Calculated properties

With DFT (r2SCAN), we obtain for a substitutional Bi impurity at the Al site (site 4 of 7) in MoAl4 [Cm, no. 8] (site fraction 1/24) a DOS within ~0.4 eV of EF of 0.185 states/eV per atom.